GGA-PBE run on NbSiAs [P4/nmm], (100) surface, 8.8 Å film finished: density of states within about 0.2 eV of the Fermi level = 0.508 states/eV per atom
r²SCAN run on Nb2CN [R-3m], (10-10) surface plane, 5.4 Å thick film finished: density of states within about 0.2 eV of the Fermi level = 0.408 states/eV per atom
GGA-PBE run on LaRhSi3 [I4mm], (100) surface plane, 6.4 Å thick film finished: density of states within about 0.2 eV of the Fermi level = 0.429 states/eV per atom
GGA-PBEsol run on BaZrPI [R3m] (remark: doubtful) finished: density of states within about 0.2 eV of the Fermi level = 0.378 states/eV per atom
DFT-LDA run on VSnS4 [P2/m], free-standing 2D crystal, 1 ML finished: density of states within about 0.2 eV of the Fermi level = 0.467 states/eV per atom, spin polarisation near the Fermi level = 41.41 %, largest spin moment on one atom = 0.656 μB
GGA-PBEsol run on HfCoNiSi2 [I-4m2] finished: density of states within about 0.2 eV of the Fermi level = 0.743 states/eV per atom
GGA-PBEsol run on Ru3Co [C2/m], (001) surface plane, 9.1 Å thick film (remark: doubtful) finished: density of states within about 0.2 eV of the Fermi level = 1.429 states/eV per atom, largest spin moment on one atom = 0.913 μB
GGA-PBEsol run on MgPb3 [P-6m2], (11-20) surface plane, 7.0 Å thick film (remark: doubtful) finished: density of states within about 0.2 eV of the Fermi level = 0.509 states/eV per atom
revPBE run on KHg2 [Imma], (110) surface plane, 4.5 Å thick film (remark: doubtful) finished: density of states within about 0.2 eV of the Fermi level = 0.288 states/eV per atom
r²SCAN run on LuNi2B2C [I4/mmm], (100) surface plane, 6.9 Å thick film finished: density of states within about 0.2 eV of the Fermi level = 0.462 states/eV per atom
r²SCAN run on TiPt8 [I4/mmm], (001) surface plane, 7.9 Å thick film finished: density of states within about 0.2 eV of the Fermi level = 0.940 states/eV per atom
r²SCAN run on L12 FePd3 [Pm-3m], (111) surface plane, 9.0 Å thick film finished: density of states within about 0.2 eV of the Fermi level = 0.640 states/eV per atom, spin polarisation near the Fermi level = -55.15 %, largest spin moment on one atom = 3.532 μB
r²SCAN run on W2Mo5, film, in (001) orientation,, thickness ≈ 10 Å, indexed as {411} in the underlying cubic cell, Nb substituted for the outermost Mo finished: density of states within about 0.2 eV of the Fermi level = 0.755 states/eV per atom
GGA-PBEsol run on hcp Cd, (10-10) surface plane, 10.2 Å thick film (remark: doubtful) finished: density of states within about 0.2 eV of the Fermi level = 0.334 states/eV per atom
DFT-LDA run on AgAuSSe [R3m], (11-20) surface plane, 6.0 Å thick film (remark: doubtful) finished: density of states within about 0.2 eV of the Fermi level = 0.409 states/eV per atom
GGA-PBEsol run on RuRh [C2/m] finished: density of states within about 0.2 eV of the Fermi level = 1.109 states/eV per atom, mean Fermi velocity = 4.220 10⁵ m/s